Calculated properties

Calculations on a two-dimensional structure of WCrSn<sub>2</sub>Te<sub>6</sub> (at the lattice parameters of Ge<sub>2</sub>CrWTe<sub>6</sub>) with DFT-PBEsol yield a magnetization M of 0.3 μB per atom.